First-principles data

Calculations on Rh at the Mg position in MgO (Fm-3m) (charge +1) with r2SCAN meta-GGA (remark: such values missed their lab check) yield an initial-state O 1s core-level binding-energy shift relative to the perfect crystal, averaged over 6 atoms 2.1 Å from the defect center of 1.27 eV.